{"compound": "amorphous In-Ga-O with In:Ga = 2:1", "system": "In atom (bonded to 6 O at 2.09 to 2.42 Å), quenched structure 8, no defects", "method": "DFT (r2SCAN)", "remark": "such values missed their lab check, which had only other elements; a learned potential made the glass", "quadrupole coupling C_Q of ¹¹⁵In [MHz]": -233, "field-gradient asymmetry η": 0.83}